[transition-state theory on r2SCAN+rVV10 (no better than guessing on published processes)] bare Mo(110) versus hydroxylated monoclinic ZrO2(-111), with 4.5 bridging OH per nm², initial uptake of MoCl5 after the inhibitor bis(dimethylamino)dimethylsilane (100 Pa; a full layer wherever it stays), precursor at 10 Pa (remark: this method missed its lab check on sticking probabilities; first steps on ideal surfaces, not a film's selectivity; this approach missed its lab check on selectivity; uptake on Mo(110) is rough): orders of magnitude by which uptake on Mo(110) is faster than on ZrO2 at 250 °C = 32.7